1. Sr$_{2}$Bi$_{2}$ZnTi$_{3}$O$_{12}$ [P4$_{2}$cm, #101]: r2SCAN formation energy from the elements -2.68 eV/atom
2. Sc$_{3}$BN [Cmcm, #63]: r2SCAN formation energy from the elements -1.02 eV/atom